Computed values

triclinic C₂₂H₂₄Eu₂O₁₆ (P1̄, triclinic)
functional: r²SCAN+rVV10
C 2p orbital occupancy per atom: 2.6
VBM-referenced center of mass of the occupied C 2p partial DOS: -4.40 eV
O 2p orbital occupancy per atom: 4.8
VBM-referenced center of mass of the occupied O 2p partial DOS: -3.14 eV

orthorhombic barium bismuth copper sulfide (BaBi₂CuS₄) (Cmcm, orthorhombic)
functional: r²SCAN+rVV10
Bi quadrupolar coupling constant CQ (absolute value): 479 MHz
highest pure quadrupole resonance frequency of bismuth: 79.8 MHz
principal EFG component Vzz at the Cu site: -1.79 ×10²¹ V/m²
EFG asymmetry (Cu): 0.96
Cu quadrupolar coupling constant CQ (absolute value): 9.54 MHz
highest pure quadrupole resonance frequency of copper: 5.45 MHz

tetragonal RuRh₄In₅ intermetallic (P4/mmm, tetragonal)
functional: r2SCAN
electronic DOS at the Fermi energy: 0.32 per eV per atom

K3AgGe4 (Pmmn)
functional: r²SCAN with spin–orbit coupling
r2SCAN band gap with spin-orbit coupling: 1.08 eV